Computed values

Compound & System & Functional & Remark & Result \\
\hline
F on N's site with added H near the interface of Al2O3 on GaN(0001) & 0.4 Å into the GaN from interface 1, the Ga face, (0001), of GaN against Al2O3 & hybrid DFT (HSE06) & one site in one model; not checked against measurements & E$_b$ (>0 bound) vs. interstitial H at 5.1 Å in GaN, E$_F$ = E$_{VBM}$(GaN) 0.50 eV; binding energy (positive if bound) relative to interstitial H 5.1 Å into the GaN, Fermi level at mid-gap of GaN 0.50 eV \\
Ga dangling bond with N_3 back-bonding and an added H, near the HfO$_2$-on-GaN(0001) interface & 0.7 Å into the GaN from interface 1, the Ga face, (0001), of GaN against HfO2 & DFT (r2SCAN) & one site in one model; a lower structure may be missing; not checked against measurements & binding energy (positive if bound) relative to interstitial H 5.1 Å into the GaN, Fermi level at mid-gap of GaN 0.72 eV; binding energy of H (positive for bound) referenced to the H interstitial 5.1 Å deep in GaN, E$_F$ at the conduction-band minimum of GaN 2.90 eV \\
Ga vacancy with added H near the interface of Al$_2$SiO$_5$ on GaN(0001) & 3.5 Å into the GaN from interface 1, the Ga face, (0001), of GaN against Al2SiO5 & DFT (r2SCAN) & one site in one model; not checked against measurements & binding energy of H (positive for bound) referenced to the H interstitial 5.1 Å deep in GaN, E$_F$ at the conduction-band minimum of GaN 4.10 eV \\